Calculated properties

Compound	Symmetry	Case	Method	Near-Fermi-level density of states (DOS, window half-width ≈ 0.4 eV) [states/eV per atom]	Spin polarization ratio near the Fermi energy [%]	Highest spin magnetic moment among all atomic sites [μB]
Ir2CoPdSi2	P3m1	-3% biaxial strain in the (0001) plane	DFT-HSE06	0.273	-13.90	2.217